Computed values

## gaseous VCl3(SMe), name: trichloro(methanethiolato)vanadium
binary-encounter-Bethe (BEB) theory on G0W0 levels//ωB97X-D3(BJ) results
remark: not checked against measurements
peak electron-impact total ionization cross section (TICS): 20.5 Å²
energy of the electron-impact ionisation cross-section maximum: 70 eV

## gaseous AlCl2(NMe3), name: dichloro(trimethylamine)aluminium
binary-encounter-Bethe (BEB) theory on Hartree-Fock orbitals with an ωB97M-V threshold results
remark: this method missed its lab check
peak electron-impact total ionization cross section (TICS): 19.2 Å²

## gaseous GaF2(NH2), name: amidodifluorogallium
binary-encounter-Bethe (BEB) theory on Hartree-Fock orbitals with an ωB97M-V threshold results
remark: this method missed its lab check
peak electron-impact total ionization cross section (TICS): 6.71 Å²

## gaseous GeMe2(SiH3), name: dimethyl(silyl)germanium
binary-encounter-Bethe (BEB) theory on G0W0 levels//ωB97X-D3(BJ) results
remark: this method missed its lab check
peak electron-impact total ionization cross section (TICS): 15.5 Å²

## gaseous [LiI]2, name: lithium iodide dimer
binary-encounter-Bethe (BEB) theory on G0W0 levels//ωB97X-D3(BJ) results
remark: this method missed its lab check
peak electron-impact total ionization cross section (TICS): 15.5 Å²

## gaseous TeO2F, name: fluorodioxotellurium
binary-encounter-Bethe (BEB) theory on Hartree-Fock orbitals with an ωB97M-V threshold results
remark: this method missed its lab check
peak electron-impact total ionization cross section (TICS): 6.93 Å²

## gaseous AlMe2(Me-amd), name: (N,N'-dimethylacetamidinato)dimethylaluminium
binary-encounter-Bethe (BEB) theory on G0W0 levels//ωB97X-D3(BJ) results
remark: this method missed its lab check
peak electron-impact total ionization cross section (TICS): 25.5 Å²

## gaseous TiF2(NMe2)2, name: bis(dimethylamido)difluorotitanium
binary-encounter-Bethe (BEB) theory on G0W0 levels//ωB97X-D3(BJ) results
remark: not checked against measurements
peak electron-impact total ionization cross section (TICS): 22.5 Å²
energy of the electron-impact ionisation cross-section maximum: 84 eV